| Crystal | System | Functional | Remark | Result |
|---|---|---|---|---|
| otherwise clean Ge(001)-2×1 | reaction SiH2Cl* → SiH2* + Cl* (decomposition of an adsorbed fragment; the group's Cl moves to a surface Ge atom that is bonded to its site, and its Si atom bonds to a surface Ge atom that is bonded to its site) at neighbouring atoms of two dimers in one row (Ge-SiH2Cl and Ge-Cl), 2.56 nm² cell | rev-vdW-DF2//r2SCAN+rVV10 | r2SCAN+rVV10 missed its lab check on barriers; the reference surface relaxed to a lower form | activation barrier 0.68 eV |
| (100)-oriented HfF4 surface | ligand transfer F* + CCl4 → Cl* + CFCl3, which hands Cl to a top Hf atom (originally bonded to 6 F), 1.52 nm² cell | HSE06-D3(BJ)//r2SCAN+rVV10 | r2SCAN+rVV10 missed its lab check on barriers | activation barrier (from the adsorbed state) 0.46 eV; transition-state energy (relative to the separated reactants) 0.07 eV; reverse barrier (from an intermediate) 0.30 eV |
| bare Ir(111) | reaction RuO4 → RuO3* + O* (dissociative adsorption), 1.02 nm² cell | RPBE//r2SCAN+rVV10 | r2SCAN+rVV10 missed its lab check on barriers; a barrierless path may exist; a lower path may exist | activation barrier (from the adsorbed state) 0.31 eV; transition-state energy (relative to the separated reactants) -0.96 eV; reverse barrier 0.30 eV |
| amorphous SiO2 with 4.1 OH per nm² | reaction O-H* + O-SnI3* → (O)2SnI2* + HI (later ligand exchange; following O-H* + SnI4 → O-SnI3* + HI; the grafted Sn is bonded to one O of the surface), 1.45 nm² cell | RPBE//r2SCAN+rVV10 | r2SCAN+rVV10 missed its lab check on barriers; one patch of a glass that a learned potential made | activation barrier 1.56 eV; reverse barrier (from the adsorbed products) 0.27 eV |
| β-Si3N4(0001) with surface densities of 6.0 NH2/nm² and 6.0 NH/nm² | etch step (*N)2SiF2 + HF(g) + H2O(g) → (*N)SiF3 + *NH + H2O(g) (HF breaking the Si-N back bond, with H2O as the proton's relay; once the site has reacted with 1 HF; the site also has a dative bond to *NH2), 1.50 nm² cell | r2SCAN+rVV10 | this method missed its lab check on barriers; a higher saddle may lie on the way; a lower path may exist | activation barrier (from the adsorbed state) 1.25 eV; transition-state energy (relative to the separated reactants) -0.19 eV; reverse barrier (from the adsorbed products) 1.00 eV |
| H-covered AlN(0001)-2×2 with N adatoms | reaction Al(CH3)3(g) + H* → Al(CH3)2* + CH4(g) (exchange with a surface group; the molecule's C atom bonds to the surface group's H atom, and the rest of the molecule stays on the surface) at a surface N adatom, 1.00 nm² cell | rev-vdW-DF2//r2SCAN+rVV10 | not checked against measurements | activation barrier (largest rise from a minimum to a saddle) 1.48 eV |
| hydroxylated α-Al2O3(0001), with 15.3 bridging OH per nm² | reaction O-H* + Si(NCO)4 → O-Si(NCO)3* + HNCO (first ligand exchange), 1.37 nm² cell | r2SCAN+rVV10 | this method missed its lab check on barriers | activation barrier (from the adsorbed state) 0.82 eV; transition-state energy (relative to the separated reactants) -0.17 eV; reverse barrier (from the adsorbed products) 1.19 eV; overall barrier (largest rise from any state to a later one, desorption included) 0.82 eV |
| H/Si(100)-(2×1) with one H at each end of every dimer | reaction Si-H* + Si(NMe2)4 → Si-Si(NMe2)3* + HNMe2 (ligand exchange on a hydrogen-ended surface), 1.18 nm² cell | r2SCAN+rVV10 | not checked against measurements; a higher saddle may lie on the way; the saddle covers only part of the step | activation barrier (from the adsorbed state) 1.86 eV; transition-state energy (relative to the separated reactants) 1.25 eV; reverse barrier (from the adsorbed products) 1.56 eV; overall barrier (largest rise from any state to a later one, desorption included) 1.86 eV |
| F-terminated bixbyite In2O3(111) (3.4 F nm⁻²) | ligand transfer F* + SiHCl(CH3)2 → Cl* + SiHF(CH3)2, which hands Cl to a top In atom (originally bonded to 3 O and 3 F), 1.78 nm² cell | rev-vdW-DF2//r2SCAN+rVV10 | r2SCAN+rVV10 missed its lab check on barriers; the reagent may bind far more strongly at the surface's O | activation barrier (from the adsorbed state) 0.80 eV; overall barrier (largest rise from any state to a later one, desorption included) 0.80 eV |
| amorphous phase of GeSe | reaction Ge-Ge + HF → Ge-F + H-Ge of one molecule with one Ge-Ge bond, at the bond with the lowest transition state found | r2SCAN+rVV10 | barely checked against measurements; a learned potential made the glass; probably about 0.2 eV too low, to judge by coupled cluster on molecules | activation barrier (from the molecule's lowest state beside the bond) 0.69 eV |
| otherwise hydrogen-terminated 4H-SiC(0001) surface with steps one bilayer high | reaction H(g) + SiH2Cl* → SiH2* + HCl(g) (abstraction by a radical) at a surface C atom at a step's edge, a neighbouring C bears H, 2.62 nm² cell | ωB97M-V//r2SCAN+rVV10 with a CCSD(T) cluster correction | r2SCAN+rVV10 missed its lab check on barriers | activation barrier (from the adsorbed state) 0.89 eV; transition-state energy (relative to the separated reactants) 0.73 eV; reverse barrier (from the adsorbed products) 0.74 eV; overall barrier (largest rise from any state to a later one, desorption included) 0.89 eV |
| amorphous HfSiO4 | reaction Si-O + CH3OH → Si-OCH3 + H-O of one molecule with one Si-O bond, at one 1.6 Å bond picked for a low transition state, with the attacked Si bonded to 4 O, and the leaving O to 1 Si and 1 Hf at an angle of 151° to the bond | PBE0-D3(BJ) on r2SCAN+rVV10 geometries | barely checked against measurements; a learned potential made the glass; other bonds change too; probably about 0.2 eV too low, to judge by coupled cluster on molecules; the search is unsure in glasses with a metal; includes the molecule's move from another atom, where it may react more easily; the attacked bond doesn't fully break | activation barrier (from the molecule's lowest state beside the bond) 1.41 eV |
| pristine InAs(110) surface | reaction H2O → OH* + H* (dissociative adsorption), 1.57 nm² cell | rev-vdW-DF2//r2SCAN+rVV10 | r2SCAN+rVV10 missed its lab check on barriers | activation barrier (from the adsorbed state) 1.48 eV; transition-state energy (relative to the separated reactants) 0.76 eV; reverse barrier 0.46 eV |
| amorphous phase of CaMgSi2O6 | reaction Si-O + HF → Si-F + H-O of one molecule with one Si-O bond, at one 1.67 Å bond picked as typical, with the attacked Si bonded to 4 O, and the leaving O to 2 Si and 1 Ca at angles of 88° and 111° to the bond | PBE0-D3(BJ) on r2SCAN+rVV10 geometries | barely checked against measurements; a learned potential made the glass; other bonds change too; probably about 0.2 eV too low, to judge by coupled cluster on molecules; the search is unsure in glasses with a metal; includes the molecule's move from another atom, where it may react more easily | activation barrier (from the molecule's lowest state beside the bond) 1.36 eV |
| bare cubic TaN(100), distorted | reaction Hf(NMe2)3* → Hf(NMe2)2* + NMe2* (further dissociation; following Hf(NMe2)4 → Hf(NMe2)3* + NMe2*; the grafted Hf is bonded to one N of the surface), 1.54 nm² cell | rev-vdW-DF2//r2SCAN+rVV10 | not checked against measurements; its electronic state is in doubt; the ideal slab's distortion is peculiar to this cell | activation barrier 1.29 eV; reverse barrier 0.32 eV |
| adsorbate-free rutile SnO2(110) | etch step CCl4(g) → CCl3 (near the surface, with no covalent bond to it) + Cl (on 1 Sn), where the CCl3 is held as a cation (CCl4 breaking its C-Cl bond), 1.29 nm² cell | rev-vdW-DF2//r2SCAN+rVV10 | not checked against measurements; sensitive to the slab's thickness | activation barrier (from the adsorbed state) 0.38 eV; transition-state energy (relative to the separated reactants) -0.40 eV; overall barrier (largest rise from any state to a later one) 0.40 eV |
| clean AlAs(001)-c(4×4)β | reaction H2(g) → H* + H* (dissociative adsorption) at the two atoms of one dimer (bare As and bare As), the dimer is the middle one of its block, 1.28 nm² cell | RPBE//r2SCAN+rVV10 | r2SCAN+rVV10 missed its lab check on barriers | activation barrier (from the adsorbed state) 2.20 eV; transition-state energy (relative to the separated reactants) 2.23 eV |
| surface-fluorinated monoclinic ZrO2(-111) (F coverage: 18.0 atoms/nm²) | ligand transfer F* + In(CH3)3 → CH3* + InF(CH3)2, which hands CH3 to a top Zr atom (originally bonded to 5 F and 3 O), 1.33 nm² cell | RPBE//r2SCAN+rVV10 | r2SCAN+rVV10 missed its lab check on barriers; a lower path may exist; the starting site has a lower form; the surface is metastable, as it has a lower form | activation barrier (from the adsorbed state) 0.68 eV; transition-state energy (relative to the separated reactants) 0.99 eV; reverse barrier (from the adsorbed products) 0.27 eV |
| otherwise adsorbate-free GaP(110) | reaction AsH3(g) + CH3* → AsH2* + CH4(g) (exchange with a surface group; the molecule's H atom bonds to the surface group's C atom, and the rest of the molecule stays on the surface) at a surface Ga atom, a neighbouring P bears H, 1.25 nm² cell | rev-vdW-DF2//r2SCAN+rVV10 | not checked against measurements | activation barrier (from the adsorbed state) 1.01 eV; transition-state energy (relative to the separated reactants) 0.34 eV; reverse barrier (from the adsorbed products) 1.40 eV |
| GaAs (001) (beta2(2x4) reconstruction, otherwise clean) | reaction Al(CH3)2* → AlCH3* + CH3* (decomposition of an adsorbed fragment; the group's CH3 moves to a surface Ga atom that is two bonds from its site, and its Al atom bonds to a surface As atom that is bonded to its site) at a threefold atom at the trench's edge and the dimer atom that it bears (Ga-CH3 and As-Al(CH3)2), 2.55 nm² cell | rev-vdW-DF2//r2SCAN+rVV10 | r2SCAN+rVV10 missed its lab check on barriers; the surface rearranged as it relaxed | activation barrier 1.13 eV; reverse barrier 0.55 eV |
| otherwise clean GaN(10-10) | reaction H* + H* → H2(g) (recombinative desorption) at two top atoms that face each other across a trough (Ga-H and N-H), 1.32 nm² cell | ωB97M-V//r2SCAN+rVV10 | r2SCAN+rVV10 missed its lab check on barriers | activation barrier 1.61 eV; reverse barrier (from the adsorbed products) 0.27 eV; overall barrier (largest rise from any state to a later one, desorption included) 1.61 eV |
| (0001)-oriented LaF3 surface | ligand transfer F* + SiCl3(CH3) → Cl* + SiFCl2(CH3), which hands Cl to a top La atom (originally bonded to 9 F), 1.33 nm² cell | RPBE//r2SCAN+rVV10 | r2SCAN+rVV10 missed its lab check on barriers; other bonds change too | activation barrier (from the start of the path) 0.52 eV; transition-state energy (relative to the separated reactants) 0.83 eV; reverse barrier (from the adsorbed products) 0.94 eV; overall barrier (largest rise from any state to a later one, desorption included) 0.87 eV |
| adsorbate-free Ta(110) | reaction NH3 → NH2* + H* (dissociative adsorption), 1.23 nm² cell | RPBE//r2SCAN+rVV10 | r2SCAN+rVV10 missed its lab check on barriers | activation barrier (from the adsorbed state) 0.91 eV; transition-state energy (relative to the separated reactants) 0.19 eV; reverse barrier 1.90 eV |
| (10-10)-oriented LaCl3 surface | ligand transfer Cl* + Zn(C2H5)2 → C2H5* + ZnCl(C2H5), which hands C2H5 to a top La atom (originally bonded to 8 Cl), 1.96 nm² cell | rev-vdW-DF2//r2SCAN+rVV10 | r2SCAN+rVV10 missed its lab check on barriers; a lower path may exist | activation barrier (from the adsorbed state) 1.32 eV; transition-state energy (relative to the separated reactants) 0.59 eV; reverse barrier (from the adsorbed products) 0.43 eV; overall barrier (largest rise from any state to a later one, desorption included) 1.73 eV |